## a-Si3N4 surface bearing 4.3 NH2 groups and 4.3 NH groups per nm², reaction Mo(CO)6 → Mo(CO)5* + CO at a full inhibitor layer of HCOOH (bound by HCOOH + NH2* → CHO2* + NH3; 4.3 per nm²), 1.16 nm² supercell
ωB97M-V//r2SCAN+rVV10 results
remark: not checked against measurements; its edge-sharing tetrahedra may be unusually reactive; one patch of a glass that a learned potential made; the slab has a lower form
reaction energy with the products still adsorbed, referenced to the separated reactants: 0.32 eV

## single Ru-for-Al substitution in the surface plane of CoAl(110) with mixed Al/Co termination
RPBE on rescaled rev-vdW-DF2 geometries results
remark: the same calculation in rev-vdW-DF2 missed its lab check on pure metals; magnetic, but relaxed without spin; reference state: magnetic, but relaxed without spin
segregation energy relative to the equivalent site 4.1 Å below the surface (negative if this site is favored): -0.54 eV

## gas-phase reaction RhCp(CO)(py) → RhCp(py) + CO, py: pyridine
ωB97M-V//PBE0-D3(BJ) results
remark: not checked against measurements
bond dissociation enthalpy at 298 K: 119.7 kJ mol⁻¹
reaction Gibbs energy, ΔrG, at T = 298 K and p = 1 bar: 80 kJ mol⁻¹
reaction Gibbs energy, ΔrG, at T = 500 K and p = 1 bar: 50 kJ mol⁻¹
reaction Gibbs energy, ΔrG, at T = 700 K and p = 1 bar: 21 kJ mol⁻¹

## pristine RuAl (110) facet, F atom (bonded to C, and to Ru of the surface) of intact adsorbed CF3, coverage 1.00 × 10¹⁴ cm⁻²
PBEsol ΔSCF on r2SCAN+rVV10 geometries results
remark: not checked against measurements; at best metastable, as a reacted form is lower
F 1s binding energy shift relative to F bonded to H in gas-phase HF (work function of the adsorbate-free surface added): -3.99 eV

## substitutional Pt at the Si site 4.2 Å below the Ru/Si-terminated CsCl-type RuSi(110) surface
BEEF-vdW on rescaled rev-vdW-DF2 geometries results
remark: the same calculation in rev-vdW-DF2 missed its lab check on pure metals
energy to replace one silicon atom with platinum using the elemental solids as reservoirs: 2.56 eV

## layered hexagonal (held flat) Ga0.75Sc0.25N with Y on 4.17% of the cation sites, stress-free, one quasi-random Ga34Sc12Y2N48 cell
HSE06 on r2SCAN+rVV10 geometries results
remark: not checked against measurements
E − Ewz: 250.9 meV per formula unit

## surface vacancy V_Al on Al-terminated Al3V(101) (D0_22 structure), most stable termination, unreconstructed
r2SCAN meta-GGA results
remark: not checked against measurements; a lower form of the defect may exist; uses lower magnetic states in which it wasn't relaxed; this ideal face wouldn't be stable in equilibrium
effective attempt frequency ν* (Vineyard) for migration across [010]: 21 THz
modulus of the imaginary normal-mode frequency at the saddle-point configuration, across [010]: 3.1 THz

## GaP (F-43m), C on P's site at the intrinsic stacking fault on (111), charge -1
r2SCAN (VASP) results
remark: not checked against measurements; uncertain by about 0.005 eV from the potential step across the fault
dopant segregation energy at the site closest to the fault plane, taken from the side of the polar fault with the lower dopant energy, negative values meaning segregation is favored: 0.055 eV
minimum segregation energy over sites near the planar fault, for the side of the polar fault on which the defect has the lower energy, negative if bound to the fault: 0.003 eV

## otherwise H-saturated Si(001)(2×1) containing rebonded SB steps, reaction Ge2H6(g) → GeH3* + GeH3* (dissociative adsorption) at two neighbouring rebonded atoms at a step's foot (bare Si and bare Si), 4.73 nm² surface cell
HSE06-D3(BJ)//r2SCAN+rVV10 results
remark: not checked against measurements
pre-reaction adsorption energy, negative when bound: -0.63 eV
best-site reaction energy, separated reactants to product (best of the sites found): -2.97 eV

## AlH(CH3) on the Al/Sc-terminated (111) surface of Al3Sc
RPBE//rev-vdW-DF2 results
remark: the same calculation in rev-vdW-DF2 missed its lab check; some starts fell apart, so it may be short-lived
formation energy from bulk Al and gaseous CH4: 0.06 eV

## V_O–H complex near the a-Al2O3/bixbyite In2O3(001) interface, 7.3 Å inside the bixbyite In2O3 layer, measured from interface 1
HISS results
remark: one site in one model; the passivant doesn't stay bonded at the defect; its depth differs with its charge; not checked against measurements
reaction energy ΔE for passivation with a reservoir of H2 molecules and the Fermi level in the middle of the bixbyite In2O3 band gap (exothermic if ΔE < 0): -1.59 eV

## AlN, Cr on the Al site, optimal growth conditions for doping, Cr at -0.72 eV and Al at -2.23 eV on a chemical-potential scale where the pure elements are 0
r2SCAN with HSE06 band edges results
remark: an unsure finite-size correction; not checked against measurements
E_f(q = +3, EF = E_VBM): -1.91 eV

## gas-phase reaction Si(nBu)(OMe)3 → SiH(OMe)3 + C4H8, C4H8: 1-butene
ωB97M-V//PBE0-D3(BJ) results
remark: not checked against measurements
ΔH‡ (298 K), one step: 319.2 kJ mol⁻¹
single-step Gibbs free energy barrier at 298 K and 1 bar: 327 kJ mol⁻¹
single-step Gibbs free energy barrier at 500 K and 1 bar: 330 kJ mol⁻¹
single-step Gibbs free energy barrier at 700 K and 1 bar: 333 kJ mol⁻¹

## a free-standing (001) film of 6 cation layers cut from polar orthorhombic (Pca21) HfO2, polar axis c, at +1.5% biaxial strain, with 1 × (OH⁻ added on the positive face and H⁺ added on the negative face) per 27 Å² cell
r2SCAN+rVV10 results
remark: not checked against measurements
cation interlayer distance d_1,2, counted from the positive polar face: 2.377 Å
cation interlayer distance d_2,3, counted from the positive polar face: 2.473 Å
cation interlayer distance d_3,4, counted from the positive polar face: 2.476 Å
cation interlayer distance d_4,5, counted from the positive polar face: 2.509 Å
cation interlayer distance d_5,6, counted from the positive polar face: 2.456 Å

## clean Mo(110), reaction MoOF4 → MoOF3* + F* at a full inhibitor layer of (dimethylamino)trimethylsilane (bound by SiMe3(NMe2) → SiC5H14N* + ½ H2; 2.0 per nm²), less one molecule per cell,, lateral cell area 1.54 nm², under 10 Pa of gas
transition-state theory on r2SCAN+rVV10 results
remark: not checked against measurements; an upper limit; with estimated vibrations
log10 of the reaction probability at 400 °C: 0.0

## (101) surface of α-cristobalite SiO2 at an initial F coverage of 4.9 nm⁻² and an added HF coverage of 1.2 nm⁻², 1.63 nm² surface cell
RPBE//r2SCAN+rVV10 results
remark: a rebuilt layer, which a real surface needn't reach
vacuum level offset between the modified and unmodified surfaces (modified minus unmodified), referenced to the bulk-like region of the slab: -0.21 eV